DFT results

At the PET-OMAD-S (machine-learned potential) level, a (11-20)-oriented surface of trigonal Ga2NAs (P3m1, #156) (t_film = 5.4 Å) shows a surface energy of 0.39 J/m².
At the PBEsol level, the (010) surface of Ga2AlAs3 (Imm2) (18.1 Å film) shows a surface energy of 0.67 J/m².
At the MACE-MPA-0 (machine-learned potential) level, the (110) surface of zinc-blende AlP (F-43m) (9.6 Å film) shows a surface energy of 0.86 J/m².
According to PBE, the (100) surface of IrRh2Sn (I4/mmm) (7.9 Å film) (remark: doubtful: it includes the strain energy of another functional's geometry) has a surface energy of 1.71 J/m².
According to LDA, the (010) surface of Ni2GeSi (Pmc21) (5.7 Å film) (remark: doubtful: it includes the strain energy of another functional's geometry) has a surface energy of 2.26 J/m².
At the PBE level, a (010)-oriented surface of orthorhombic Sc3InAlN5 (Imm2, #44) (t_film = 6.8 Å) shows a surface energy of 0.97 J/m².
At the PET-OMat-S (machine-learned potential) level, the (101) surface of BaFe2P2 (I4/mmm) (14.5 Å film) shows a surface energy of 1.21 J/m².
According to PBE, the (100) surface of AgAl5 (C2/m) (7.1 Å film) has a surface energy of 0.80 J/m².
According to PBEsol, a (100)-oriented surface of tetragonal HfO2 (t_film = 8.9 Å) has a surface energy of 1.64 J/m².
According to r2SCAN, a (100)-oriented surface of tetragonal TiVO4 (P-421m, #113) (t_film = 4.6 Å) (remark: doubtful: it includes the strain energy of another functional's geometry) has a surface energy of 0.88 J/m².
At the PBEsol level, a (10-10)-oriented surface of hexagonal ordered Sr0.5Ca0.5Mg2 (P63mc, #186) (t_film = 11.0 Å) shows a surface energy of 0.64 J/m².
At the PET-OMat-S+D3(BJ) (machine-learned potential) level, a (010)-oriented surface of monoclinic Cd4S2SeTe (Cm, #8) (t_film = 8.6 Å) shows a surface energy of 0.39 J/m².
At the r2SCAN level, a (100)-oriented surface of tetragonal ordered Ga0.8Al0.2P (I-4m2, #119) (t_film = 5.8 Å) (remark: doubtful: it includes the strain energy of another functional's geometry) shows a surface energy of 1.00 J/m².
According to PBEsol, a (110)-oriented surface of cubic ordered Ta0.25Nb0.75 (Fm-3m, #225) (t_film = 4.7 Å) (remark: doubtful: it includes the strain energy of another functional's geometry) has a surface energy of 2.41 J/m².
According to PET-OMAD-S (machine-learned potential), a (110)-oriented surface of zinc-blende HfC (t_film = 10.6 Å) has a surface energy of 2.00 J/m². Experiment gives HfC (phase not stated) a mean surface energy of 2.13 J/m² (1723 K, multiphase equilibrium).
At the PET-OMat-S (machine-learned potential) level, a (110)-oriented surface of tetragonal Ti2Cd (I4/mmm, #139) (t_film = 4.1 Å) shows a surface energy of 1.42 J/m².
According to vdW-DF-C09, a (110)-oriented surface of rock-salt YN (t_film = 20.8 Å) (remark: doubtful: it includes the strain energy of another functional's geometry) has a surface energy of 2.63 J/m².
According to r2SCAN, a (001)-oriented surface of scheelite ZrGeO4 (t_film = 7.9 Å) has a surface energy of 1.14 J/m².
At the PET-OMat-S (machine-learned potential) level, the (001) surface of TiMo2Si6 (C222) (6.5 Å film) shows a surface energy of 1.85 J/m².
At the PET-OMat-S (machine-learned potential) level, a (11-20)-oriented surface of rhombohedral Pb4SnTe5 (R-3m, #166) (t_film = 6.8 Å) shows a surface energy of 0.40 J/m².
At the MACE-MPA-0 (machine-learned potential) level, a (010)-oriented surface of monoclinic NiAgCu2 (P21/m, #11) (t_film = 5.3 Å) shows a surface energy of 1.22 J/m².
According to PBE, a (10-10)-oriented surface of 3R-LaCuO2 (t_film = 6.7 Å) has a surface energy of 1.11 J/m².
According to rigid-ion Morse (force field), a (11-20)-oriented surface of trigonal ordered Mg0.5Zn0.5O (P3m1, #156) (t_film = 6.5 Å) has a surface energy of 1.27 J/m².
At the PBE level, a (10-10)-oriented surface of hexagonal WN (P63mc, #186) (t_film = 7.5 Å) (remark: doubtful: it includes the strain energy of another functional's geometry) shows a surface energy of 1.33 J/m².